Computed values

(110) face of silicon with every top atom singly terminated by hydrogen and a subsequent HCl loading of 0.8 nm⁻², recoil ejection of SiCl from the surface, one run with SiCl recoiling as a unit at an initial 10.49 eV along the outward normal, bound to the surface by 3 Si–Si bonds, its Si starting 2.59 Å below the uppermost atom, 1.25 nm² supercell at 0 K | r²SCAN molecular dynamics | m(SiCl) within the atomic spheres at t = 120.4 fs 0.22 μ_B | m(SiCl) within the atomic spheres at t = 182 fs 0.32 μ_B